First-principles data

formula	space group	system	method	remark	share of the ballistic conductance carried by surface states (over 75% of their weight within 5 Å of the surface) [%]
tantalum (Ta)	#229	isolated 3.98 nm thick (110) slab, 17-layer slab at 300 K, current in the [1-1-1] direction, from site projections within atomic spheres	r2SCAN	-	2
NiSi2	Fm-3m	free-standing 2.87 nm thick (100) film, 21 atomic layers, both faces Si-terminated, 300 K, current along [011], by projection on atomic spheres	r2SCAN	-	30
ruthenium aluminide (RuAl)	#221	isolated 2.95 nm thick (110) slab, 14-atomic-layer slab, ordered N adsorption on the top side at 7.9 × 10¹⁴ atoms/cm², conduction along [001] at 300 K, site-projected within atomic spheres	r2SCAN	magnetic here, unlike the bulk, perhaps spuriously; functionals differ widely on its moments	3
NiAl	Pm-3m	free-standing 3.06 nm thick (111) film, 37 atomic layers, both faces Al-terminated, 300 K, current along [10-1], by projection on atomic spheres	r2SCAN	-	0.0
copper (Cu)	#225	isolated 3.1 nm thick (111) slab, 15-layer slab at 300 K, current in the [10-1] direction, from site projections within atomic spheres	r2SCAN	-	2
aluminum (Al)	#225	isolated 3.91 nm thick (111) slab, 17-layer slab at 300 K, current in the [10-1] direction, from site projections within atomic spheres	r2SCAN	-	0.0
TiN	Fm-3m	free-standing 3.06 nm thick (111) film, 25 atomic layers, both faces Ti-terminated, 300 K, current along [10-1], by projection on atomic spheres	r2SCAN	magnetic here, unlike the bulk, perhaps spuriously	8
platinum (Pt)	#225	isolated 4.98 nm thick (111) slab, 22-layer slab at 300 K, current in the [10-1] direction, from site projections within atomic spheres	PBEsol	-	1